First-principles data

| Compound | System | Functional | Remark | E_TS − E(unreconstructed defect) for migration across [010] [eV] |
|---|---|---|---|---|
| Si adatom on Ni/Si-terminated δ-Ni2Si(001) | bulk-truncated surface, most stable termination | r2SCAN | this method missed its lab check on pure metals' adatoms; its lowest form is Ni vacancy plus Si adatom plus Ni adatom; this ideal face wouldn't be stable in equilibrium | 0.74 |